DFT results

Crystal, Case, Theory, Remark, E_upright/heaped − E_flat [eV]
4-atom Nb nanocluster on the (101) face of α-cristobalite SiO2 carrying 2.4 Me3SiO groups/nm² and 2.4 OH groups/nm², prior to any reaction with the substrate, r2SCAN+rVV10, "this method missed its lab check; may include a change of the surface itself; an atom lies within the surface; the two forms lie at unlike depths, so it's no preference of shape; rests on an intact structure that is metastable against reacting with the surface", -0.21